Simulation summary

1. monolayer WS2, recoil ejection of S from the surface, kick along the outward normal to the S atom, which has 3 S-W bonds to the surface and is outermost, 1.39 nm² cell at 0 K: r2SCAN meta-GGA (remark: not checked against measurements) energy cost of removing a neutral sulfur atom with all atomic positions fixed 6.27 eV
2. Si(100)-(2×1), with one NH2 and one H on each dimer, and every NH2 on the same side of the row, recoil ejection of Si(NH2) from the surface, kick along the outward normal to the group Si(NH2) as a whole, which has 3 Si-Si bonds to the surface and whose Si lies 2.25 Å below the highest atom, 1.18 nm² cell at 0 K: r2SCAN meta-GGA (remark: this method missed its lab check on differences between elements' cohesive energies) ΔE for removal of neutral Si(NH2) to infinity (all atoms frozen) 6.19 eV
3. Cl-covered α-cristobalite SiO2(101) (4.9 Cl atoms/nm²), recoil ejection of O from the surface, kick along the outward normal to the O atom, which has 2 O-Si bonds to the surface and lies 1.87 Å below the highest atom, 1.63 nm² cell at 0 K: r2SCAN+rVV10 on r2SCAN geometries (remark: not checked against measurements) energy cost of removing a neutral oxygen atom with all atomic positions fixed 9.45 eV
4. pristine Si0.5Ge0.5(100) in the p(2×2) asymmetric-dimer configuration, recoil ejection of Ge from the surface, kick 50° from the outward normal at a random open azimuth to the Ge atom, which has 2 Ge-Ge and 1 Ge-Si bonds to the surface and is outermost, 1.22 nm² cell at 0 K: RPBE on r2SCAN geometries (remark: not checked against measurements) energy cost of removing a neutral germanium atom with all atomic positions fixed 4.74 eV
5. β-Si3N4(0001) with 6.0 NH2 and 6.0 NH per nm², recoil ejection of NH2 from the surface, kick along the outward normal to the group NH2 as a whole, which has 1 N-Si bond to the surface and whose N lies 0.86 Å below the highest atom, 1.50 nm² cell at 0 K: PBEsol on r2SCAN geometries (remark: not checked against measurements) ΔE for removal of neutral NH2 to infinity (all atoms frozen) 5.15 eV
6. bare m-HfO2(-111) surface, recoil ejection of O from the surface, kick along the outward normal to the O atom, which has 2 O-Hf bonds to the surface and is outermost, 1.31 nm² cell at 0 K: PBEsol on r2SCAN geometries (remark: not checked against measurements) energy cost of removing a neutral oxygen atom with all atomic positions fixed 10.19 eV
7. fluorinated α-Al2O3(0001), with 5.1 terminal F and 5.1 bridging F per nm², recoil ejection of AlF from the surface, kick along the outward normal to the group AlF as a whole, which has 2 Al-O and 1 Al-F bonds to the surface and whose Al lies 1.61 Å below the highest atom, 1.37 nm² cell at 0 K: HSE06 on r2SCAN geometries (remark: not checked against measurements) ΔE for removal of neutral AlF to infinity (all atoms frozen) 10.39 eV
8. clean (100) surface of HfN, recoil ejection of N from the surface, kick along the outward normal to the N atom, which has 5 N-Hf bonds to the surface and is outermost, 0.82 nm² cell at 0 K: r2SCAN+rVV10 on r2SCAN geometries (remark: not checked against measurements) energy cost of removing a neutral nitrogen atom with all atomic positions fixed 8.64 eV